DFT results

1. Cd2HgS3 (space group I-4m2), Cu-on-Hg substitution, 1 of 5 replaced: DFT-LDA (remark: doubtful) net spin magnetic moment per cell 0.129 μB, maximum local spin moment 0.037 μB
2. O6RuSr2Ti (space group P4/mmm), N-on-O substitution (next to 2 Ru), N doping level: 16.7%: HSE06 hybrid DFT net spin magnetic moment per cell 0.888 μB, maximum local spin moment 0.573 μB
3. InGaSe2 (space group P3m1), Zn substituting for Ga (site 1 of 2), 1 in 8: r2SCAN+D3(BJ) (remark: doubtful: the moment doesn't fit the electron count, so bands are partly filled on this k-mesh) net spin magnetic moment per cell 0.556 μB, maximum local spin moment 0.036 μB
4. zinc silicate phase II, Sb-on-Si substitution, 1 of 4 replaced: r2SCAN meta-GGA (remark: doubtful: the moment doesn't fit the electron count, so bands are partly filled on this k-mesh) net spin magnetic moment per cell 0.521 μB, maximum local spin moment 0.088 μB
5. zinc-blende HfC (space group F-43m), neutral C interstitial, 32-atom cell: DFT (PBEsol) (remark: doubtful) net spin magnetic moment per cell 0.179 μB, maximum local spin moment 0.010 μB
6. ordered In0.75Ga0.25P (space group R3m), neutral In-on-P antisite defect (site 2 of 4), 32-atom supercell: PBEsol+D3 (remark: doubtful) net spin magnetic moment per cell 0.122 μB, maximum local spin moment 0.030 μB
7. ordered GeTe0.75Se0.25, Sb-on-Te substitution (site 2 of 2) in a sheet, Sb doping level: 8.33%: PW91 (remark: doubtful) net spin magnetic moment per cell 0.246 μB, maximum local spin moment 0.060 μB
8. BaGaLi3Te4 (space group P-43m), neutral Te-on-Li antisite defect, 36-atom supercell: revPBE+D3(BJ) net spin magnetic moment per cell 1 μB, maximum local spin moment 0.502 μB
9. Co2Ta (space group Fd-3m), Au-on-Co substitution, 1 of 16 replaced: DFT (PBEsol) (remark: doubtful) net spin magnetic moment per cell 2.955 μB
10. CdZn4SSe4 (space group Cm), Sb substituting for Zn (site 1 of 4), 1 in 12: DFT (PBEsol) net spin magnetic moment per cell 1 μB, maximum local spin moment 0.242 μB
11. ordered W0.25Mo0.75S0.25Se1.75 (space group P3m1), neutral Cu interstitial, 36-atom supercell: rev-vdW-DF2 (remark: doubtful) net spin magnetic moment per cell 0.021 μB, maximum local spin moment 0.003 μB
12. Ge3SiO8 (space group C2/m), Bi substituting for Ge (site 1 of 2), 1 in 9: DFT (PBE) (remark: doubtful) net spin magnetic moment per cell 0.918 μB